When tetragonal Mg2La2Pd (space group I4/mmm, tetragonal) is calculated with BEEF-vdW, the V/N is 27.7 Å³ per atom. When La2Ni (space group I4/mcm) is calculated with HSE06 hybrid DFT, the V/N is 27.2 Å³ per atom. When orthorhombic BaSrLa2Au8 (space group Immm, orthorhombic) is calculated with r2SCAN+D3(BJ)-ATM, the V/N is 25.4 Å³ per atom. When orthorhombic RbLi5O6 (space group Imm2, orthorhombic) is calculated with MACE-MPA-0 (machine-learned potential), the V/N is 12.3 Å³ per atom.